Calculated properties

## Pd₅Si₂ in C2/c, (111) face
DFT-r2SCAN results
surface energy σ: 1.38 J/m²

## BiInO₃ (bismuth indate) in Pna2₁, (001) face
r2SCAN+rVV10 results
remark: may be polar
surface energy σ: 1.05 J/m²